| formula | space group | functional | remark | result | experiment |
|---|---|---|---|---|---|
| LiBa4Ga5Se12 | P-42_1c, No. 114 | PBE0 | - | computed least direct gap 3.54 eV | - |
| scheelite SrWO4 | - | PBE0 | - | electronic permittivity 3.19 | - |
| FeI2 | P-3m1, No. 164 | BLYP | it relaxed far from the starting structure | spin moment of Fe 3.46 μB | ordered moment = 3.7 μB (CdI2 type, for Fe) |
| zinc-blende CuCl | - | BEEF-vdW | - | isotropic shear modulus 7.33 GPa; isotropic Young's modulus 20.7 GPa; isotropic Poisson's ratio 0.414; elastic constant C11 47.1 GPa; elastic constant C12 36.7 GPa; elastic constant C13 36.7 GPa | shear modulus = 8.9 GPa, Young's modulus = 24.8 GPa, Poisson's ratio = 0.396 (zincblende, Hill average from single-crystal stiffnesses, ultrasonic pulse), C11 = 45.4 GPa (sphalerite), C12 = 36.3 GPa (sphalerite) |